DFT results

Within DFT (PBE), GaAs (-3% isotropic strain within the (001) plane) (remark: doubtful: the gap is so narrow that the bands may be inverted) is found to have a direction-averaged hole mass m_h (harmonic mean) of 0.046 m_e. Experiment gives unstrained GaAs (F-43m) a hole mass of 0.47 m_e (averaged mass).
Within DFT (PBEsol), As2Sn2O7 in Fd-3m, No. 227 is found to have a direction-averaged hole mass m_h (harmonic mean) of 2.941 m_e, a Hill-averaged shear modulus G_H of 75.75 GPa, an E_VRH of 197.9 GPa, an elastic constant C11 of 309.4 GPa and an elastic constant C12 of 100.4 GPa.
TaNb2N3 in Amm2, No. 38 (under uniaxial strain of +2% in the [100] direction) was studied in DFT (PBE), where its unit cell dimension a equals 5.698 Å, its lattice constant b equals 2.967 Å, its unit-cell edge length c equals 15.41 Å, its mass density equals 10.42 g/cm³, its mean nearest-neighbour distance equals 2.222 Å and its distance from nitrogen to the closest atom in its first coordination shell equals 2.215 Å.
W3MoS2Se6 in P3m1, No. 156 (under uniaxial strain of +1.2% in the [11-20] direction) was studied in GFN1-xTB (tight binding), where its V/N equals 18.6 A^3/atom.
Within DFT (PBE), ordered Sn0.2Si0.3Ge0.5 in Cm, No. 8 (+2.4% isotropic strain within the (100) plane) is found to have a calculated E_gap of 0.00 eV.
Mn2SbCd in P-6m2, No. 187 was studied in DFT (PBEsol), where its DOS near E_F (about ±0.2 eV) equals 0.891 states/eV per atom, its ⟨v_F⟩ equals 3.145 10⁵ m/s, its spin polarization P close to the Fermi level equals -41.52 % and its max. atomic spin moment m_s equals 3.513 Bohr magnetons.
Within PET-OMat-S (machine-learned potential), KCuWN2 in P-4m2 (remark: without LO-TO splitting) is found to have a maximum zone-center phonon frequency (no LO-TO splitting) of 485 1/cm.
ordered Ge0.125Si0.875C in P3m1, No. 156 was studied in PET-OMAD-S (machine-learned potential), where its Hill-averaged shear modulus G_H equals 170.0 GPa, its E_VRH equals 401.0 GPa, its elastic constant C11 equals 456.3 GPa, its elastic constant C12 equals 110.7 GPa, its elastic constant C13 equals 58.65 GPa and its elastic constant C33 equals 508.0 GPa.
Within WC, Co3ZnF8 in P2/m (-1.5% uniaxial strain along [010]) is found to have a max. atomic spin moment m_s of 2.622 Bohr magnetons.
Within DFT-LDA, NaMnAs in P4/nmm, No. 129 (+1.2% isotropic strain within the (110) plane) (remark: doubtful: the gap is so narrow that the bands may be inverted) is found to have a direction-averaged hole mass m_h (harmonic mean) of 0.361 m_e.
Mo2S3Te in P-6m2 (+1% biaxial strain in the (0001) plane) was studied in PBE+D3(BJ), where its unit cell dimension a equals 3.259 Å, its unit-cell edge length c equals 24.89 Å, its mass density equals 6.029 g/cm³, its mean nearest-neighbour distance equals 2.490 Å, its distance from sulfur to the closest atom in its first coordination shell equals 2.424 Å and its d_max from S to its first coordination shell equals 2.426 Å.
PtNi3Al4 in P4/mmm, No. 123 (+1.6% isotropic strain within the (001) plane) was studied in DFT-LDA, where its calculated E_gap equals 0.00 eV.
Mn2PBr in Cm (-1% uniaxial strain along [100]) was studied in DFT (PBE), where its d_max from P to its first coordination shell equals 2.470 Å and its average lateral strain equals 0.272 %.
Fe5Ni in C2/m, No. 12 (under uniaxial strain of -1.2% in the [010] direction) was studied in MEAM (force field), where its strain energy equals 0.485 meV per atom and its σ_uniaxial (tensile > 0) equals -1.123 GPa.
Within DFT (PBEsol), Ga5AlP6 in P3m1 is found to have an electron effective mass of 0.34 m_e.
Within DFT (PBEsol), Sr2ScTaO6 in P4/mmm, No. 123 is found to have a V/N of 13.2 A^3/atom.
Within DFT (PBEsol), Ta2S5 in Cmmm, No. 65 (external pressure of 3 GPa) is found to have a DOS near E_F (about ±0.2 eV) of 0.533 states/eV per atom.
Within DFT-LDA, ScGeSe2I in I-4m2, No. 119 (-0.8% isotropic strain within the (001) plane) is found to have a strain energy of 0.794 meV per atom and an average in-plane stress (σ_xx + σ_yy)/2 (tensile > 0) of -0.561 GPa.
A sheet of In4TeSeS2 was studied in DFT (PBE), where its unit cell dimension a equals 4.083 Å, its lattice constant b equals 7.033 Å, its mean nearest-neighbour distance equals 2.615 Å and its height difference Δz between the highest and lowest atoms equals 5.646 Å.
ordered HgS0.5Se0.5 in P3m1, No. 156 (-1.2% isotropic strain within the (0001) plane) was studied in Stillinger-Weber (force field), where its strain energy equals 2.394 meV per atom and its average in-plane stress (σ_xx + σ_yy)/2 (tensile > 0) equals -1.215 GPa.
Within DFT (PBE), Pb3Mg3S2Se4 in P4mm, No. 99 is found to have a V/N of 25.2 A^3/atom.
Within GW (G₀W₀@PBE), Ga4Al2P5As in Cm, No. 8 is found to have a calculated E_gap of 2.11 eV.
ordered Ge0.25Si0.75O2 in Pmm2, No. 25 was studied in r2SCAN meta-GGA, where its calculated E_gap equals 4.68 eV.
Within DFT-LDA, Sn3Si3C4Ge2 in P3m1, No. 156 is found to have a DOS near E_F (about ±0.4 eV) of 0.142 states/eV per atom.